DFT results

* Sc2Ta3Hg2C4 (scandium tantalum mercury carbide) (P-3m1), (0001)-oriented surface: r2SCAN surface formation energy 0.8 J/m2
* Sc-Zr-Ti-Al compound Sc4Zr2Ti3Al19 (Pmmm), (001)-oriented surface: r2SCAN surface formation energy 1.5 J/m2
* Ba4Sb2Te (I-42d), (100)-oriented surface: r2SCAN+rVV10 (remark: may be polar) surface formation energy 0.7 J/m2
* Cu-Ga compound Cu3Ga (P63/mmc), (20-21)-oriented surface: r2SCAN+rVV10 surface formation energy 1.7 J/m2
* Li3NbS4 (I-42m), (001) surface: r2SCAN+rVV10 surface formation energy 0.4 J/m2
* Rh5AgIn6 (Pmmm), (010) surface: r2SCAN+rVV10 surface formation energy 1.3 J/m2
* AlTiN2 (aluminum titanium nitride) (P4/mmm), (110)-oriented surface: r2SCAN surface formation energy 1.4 J/m2
* Zr2Cu3 (I4/mmm), (110) surface: r2SCAN surface formation energy 1.6 J/m2